Calculated properties

Q: What does rMS-RPBEl give for a (100)-oriented ZnHg2S3 surface [Cmc2_1, no. 36] (t_film = 12.1 Å) (remark: doubtful: it includes the strain energy of another functional's geometry)?
A: The surface energy σ is 0.04 J/m².

Q: What does AM05 give for a substitutional selenium impurity at the arsenic site (Se_As) (site 2 of 2) in Nb4AsP3 [Pm, no. 6] (1 out of 4) (remark: doubtful: it includes the strain energy of another functional's geometry)?
A: The energy of substitution is -0.27 eV.

Q: What does HSE06 give for B substituting for S (4-fold site) in Mo3S4 [R-3] (1 in 16) (remark: doubtful: it includes the strain energy of another functional's geometry)?
A: The energy of substitution is 3.35 eV.

Task: estimate the HSE06 result for a (010) film of Cs4RuO4 (about 13 Å thick (on the ordered crystal's own axes), with S for the outermost O) (remark: doubtful).
Answer: electron affinity χ 2.13 eV

Q: What does r²SCAN+rVV10 give for a substitutional lead impurity at the copper site (Pb_Cu) in W2CuYO8 [P2/c, no. 13] (1 out of 4)?
A: The net μ_spin per cell is 1 Bohr magnetons and the largest single-site spin moment (m_max) is 0.147 Bohr magnetons.

Task: estimate the HSE06 result for a (001)-oriented H2InPO5 surface [P-1, no. 2] (t_film = 13.0 Å).
Answer: vertical distance between the film's topmost and bottommost nuclei 11.86 Å and shortest interatomic contact 0.974 Å

Task: estimate the HSE06 result for ScAl5N6 [P-4m2].
Answer: computed largest energy gap near the Fermi level 3.839 eV and computed electronic gap between occupied and empty levels 3.839 eV

Task: estimate the r²SCAN+rVV10 result for a (100)-oriented orthorhombic perovskite InYO3 surface (t_film = 11.6 Å).
Answer: electron affinity χ 3.66 eV

Q: What does PBEsol give for the neutral hydrogen interstitial (H_i) in TiHf6C7 [R-3m, no. 166] (42-atom supercell) (remark: doubtful: it relaxed to a cell whose proportions differ from the given one's by over 8%)?
A: The electronic DOS in a window of about ±0.4 eV centered on the Fermi energy is 0.160 states/eV per atom.

Q: What does r2SCAN give for LaBrI2 [P2_1/m, no. 11]?
A: The computed smallest direct gap is 2.692 eV.

Task: estimate the PBEsol result for a neutral mercury vacancy defect (Vac_Hg) (site 2 of 2) in ZnHg2Cd3S6 [P3m1, no. 156] (48-atom supercell, referenced to the pure elements) (remark: doubtful).
Answer: defect formation energy 2.32 eV

Q: What does PBEsol give for a substitutional zinc impurity at the gallium site (Zn_Ga) in GaMg3Ca2 [R-3m, no. 166] (1 out of 4)?
A: The energy of substitution is 0.42 eV.

Q: What does rev-vdW-DF2 give for a substitutional antimony impurity at the silicon site (Sb_Si) in Mg2Si [Fm-3m, no. 225] (1 out of 16) (remark: doubtful: it includes the strain energy of another functional's geometry)?
A: The energy of substitution is -0.39 eV.

Q: What does r2SCAN give for CaY3Bi4 [P2/c]?
A: The shortest interatomic contact is 3.137 Å.

Task: estimate the r2SCAN result for a substitutional gallium impurity at the gold site (Ga_Au) (site 1 of 4) in ZnAu9Mg2 [P4/mmm, no. 123] (1 out of 18).
Answer: cell parameter a 4.134 Å, c-axis length 11.95 Å, mean distance between the dopant and its 12 nearest neighbours 2.836 Å and volume change per atom -0.408 %

Task: estimate the r2SCAN result for a neutral Co vacancy in ZrCoC [P-62m] (27-atom cell).
Answer: electronic DOS in a window of about ±0.4 eV centered on the Fermi energy 0.265 states/eV per atom, spin polarization around the Fermi energy -2.60 %, net μ_spin per cell 9.07 Bohr magnetons and largest single-site spin moment (m_max) 1.345 Bohr magnetons

Task: estimate the SevenNet-0 (machine-learned potential) result for In substituting for Al (5-fold site) in LaAl3Si [I4mm] (1 in 15).
Answer: energy of substitution 0.44 eV

Task: estimate the r2SCAN result for FeCoNi [P4/mmm].
Answer: electronic DOS in a window of about ±0.2 eV centered on the Fermi energy 0.763 states/eV per atom, spin polarization around the Fermi energy -67.20 % and largest single-site spin moment (m_max) 2.853 Bohr magnetons

Q: What does HSE06 give for LiK5Sb2 [R-3m, no. 166]?
A: The conduction-band effective mass is 0.16 m₀.

Q: What does HISS give for a (010)-oriented Al4Ni2Ru3Nb surface [Amm2, no. 38] (t_film = 4.2 Å) (remark: doubtful)?
A: The electronic DOS in a window of about ±0.2 eV centered on the Fermi energy is 0.374 states/eV per atom.

Q: What does HSE06 give for a (010)-oriented Sn3Ni3Au surface [Cm, no. 8] (t_film = 4.0 Å)?
A: The computed band gap E_g is 0.00 eV.

Task: estimate the PET-OMat-S (machine-learned potential) result for a (10-10)-oriented Pb3MgS2Se2 surface [R-3m, no. 166] (t_film = 5.9 Å).
Answer: surface energy σ 0.36 J/m²

Task: estimate the BEEF-vdW result for Pd2Cu7AlSn2 [Imm2].
Answer: electronic DOS in a window of about ±0.4 eV centered on the Fermi energy 0.328 states/eV per atom

Task: estimate the LDA (VWN) result for SnHg2Sr3Ge [C2/c, no. 15].
Answer: electronic DOS in a window of about ±0.4 eV centered on the Fermi energy 0.606 states/eV per atom